Computed values

Formula; Symmetry; Case; Functional; Remark; Result
gas-phase reaction W2Cl10 → 2 WCl5; -; -; r2SCAN-D4//PBE0-D3(BJ); "not checked against measurements; spin-orbit coupling is treated only roughly; a ground state's spin is unsure"; heat of dissociation at 298 K 64.3 kJ/mol
amorphous InGaZnO4; -; O atom (bonded to 1 In and 3 Zn at 1.92 to 2.22 Å), defect-free, quenched sample 8; LAK on r2SCAN geometries; "such values missed their lab check; a learned potential made the glass; the sign means little, as η is near 1"; C_Q(¹⁷O) -2.28 MHz
Ru(EtCp)2 adsorbed on bare Co(0001); -; adsorbed as the whole molecule, 0.68 per square nanometre; r2SCAN+rVV10; -; "shortest bond length between an C atom of the adsorbate and an Co atom of the surface 2.27 Å; shortest bond length between an H atom of the adsorbate and an Co atom of the surface 1.87 Å; largest change in Ru-C bond length on adsorption 0.044 Å; largest change in C-H bond length on adsorption 0.044 Å; largest C-C bond length change, adsorbed minus free molecule 0.043 Å"
NH overlayer on RuAl(110) with both Al and Ru exposed; -; lateral cell area: 1.01 nm²; rev-vdW-DF2; not checked against measurements; average formation energy per adsorbate with respect to NH3 and H2 gases, 12.8 adsorbates/nm² -0.12 eV
zinc-blende InP; F-43m; Si migration by the interstitial mechanism, path: the lowest for long-range travel, charge +2; r2SCAN meta-GGA; "a rival form or path lies close; this method missed its lab check"; "minimum eigenvalue of ΔP_ij = P_ij(saddle) − ⟨P_ij(ground state)⟩, averaged over orientations, P being the elastic dipole tensor (positive for expansion) -4.1 eV; second-largest eigenvalue of the migration dipole tensor P_sad − ⟨P_gs⟩, ground state averaged over its orientations, positive sign for dilation 3.3 eV; highest principal value of the activation elastic dipole tensor (saddle point minus orientation-averaged ground state, positive for expansion) 11.8 eV"
Hf0.5Zr0.5O2:Al,Si (P21/c monoclinic), Al on 12.5% and Si on 6.25% of cation sites, compensating vacancies on 3.12% of O sites; -; σ = 0, single SQS configuration, Hf13Zr13Al4Si2O62; r2SCAN meta-GGA; -; "average low-frequency dielectric constant at constant strain 17.5; smallest principal component of the clamped static dielectric tensor 15.5; intermediate principal static dielectric constant (strain-clamped) 18.3; largest principal low-frequency dielectric constant, clamped (fixed strain) 18.8"
reaction Ti(N(CH3)2)4(g) + 2/3 Si3H8(g) → TiSi2(s) + 4 CH3NCH2(g) + 14/3 H2(g); -; -; ωB97M(2) with measured sublimation enthalpies and rev-vdW-DF2's formation energy of the solid; the same calculation in ωB97M-V missed its lab check; Δ_rH(298 K) 3.49 eV
1T-PtSe2 (monolayer, free-standing), defect: Se adatom; -; -; dielectric-dependent range-separated hybrid r2SCAN; "depends on the cell's size; such values missed their lab check"; "transition level ε(1+/0) measured from the VBM 0.13 eV; donor ionization energy (1+/0) 2.34 eV; ε(+1/0) − E_vac -6.31 eV"
α-cristobalite SiO2(101) with 4.9 single silanols per nm²; -; "band of the C-C stretch of CH bonded to two C and Hf (the higher in wavenumber of 2 such; 2 modes per cell) at the reacting site after the step O-Hf(C5H5)(NMe2)2* → O-HfH(C5H5)(NMe2)* + MeN=CH2 (earlier: HfCp(NMe2)3 binds at O-H and loses NMe2 as HNMe2), 1.6 nm² cell"; r2SCAN+rVV10; the product may have lower forms; "mean bond distance of the stretching bonds 1.416 Å; bond-parallel Cartesian force constant k_∥ between the two bonded atoms 29.0 eV/Å²; proportion of the band due to the named motion 72 %"
an isolated pair of neutral Li and Mg atoms; -; lowest electronic state found, classical scattering by the repulsive part of the potential, by centre-of-mass energy; scalar-relativistic MP2; not checked against measurements; "diffusion cross section at 100 eV 1.31 Å²; diffusion cross section at 300 eV 0.594 Å²; diffusion cross section at 1000 eV 0.184 Å²; diffusion cross section at 3000 eV 0.0557 Å²"
gaseous SnH2(PMe3); -; -; PBE0-D3(BJ); -; "permanent electric dipole moment 5.34 D; HOMO level -5.52 eV; calculated ε_LUMO − ε_HOMO 5.00 eV; zero point energy 330.2 kJ/mol; S° at T = 298 K 409 J/(mol K); harmonic frequency of the strongest IR band 1666 1/cm"
β-Si3N4(10-10) (clean surface); -; etch step HCl(g) → Cl (on 1 Si) + H (on 1 N) (HCl splitting its H-Cl bond, starting over Si and N), 1.32 nm² slab model; transition-state theory on RPBE//r2SCAN+rVV10; "not checked against measurements; a barrierless path may exist"; "log10 k (k in s⁻¹, reaction from the adsorbed state, 25 °C) 10.8; log10 k (k in s⁻¹, reaction from the adsorbed state, 250 °C) 11.5"